Compound  System  Method  Remark  Quadrupole coupling C_Q of ¹⁷O [MHz]  Field-gradient asymmetry η
a-InGaZnO₄  O atom (bonded to 2 Ga and 1 Zn at 1.83 to 2.12 Å), defect-free, quenched sample 2  r2SCAN meta-GGA  such values missed their lab check; a learned potential made the glass  4.42  0.32